Calculated properties

At the r²SCAN level, Al diffusion in the Σ9 symmetric tilt grain boundary of fcc Cu with (114) boundary plane and [1-10] tilt axis (remark: this method missed its lab check; may depend on the cell's width) shows an Em(Al_i) along [22-1], interstitial or interstitialcy of 0.71 eV.